Simulation summary

With rev-vdW-DF2, we obtain for the band of the bend of SH bonded to Ge (3 modes per cell) at the reacting site before the step S-H* + Hf(NMe2)4 → S-Hf(NMe2)3* + HNMe2 on Ge(100)-(2×1), with one SH and one H on each dimer, and every SH on the same side of the row (1.3 nm² cell) a mean harmonic wavenumber weighted by IR intensity of 697 1/cm.

With HSE06 on r2SCAN geometries, we obtain for AlSb (F-43m) with Be on 6.25% of the Al sites (1.1×10²¹ cm⁻³) (periodic array of neutral dopants, at the undoped r2SCAN+rVV10 lattice, no spin-orbit coupling) (remark: this method missed its lab check) an optical effective mass of holes m*_opt of 0.431 m0 and an unscreened plasma frequency of 1.85 eV.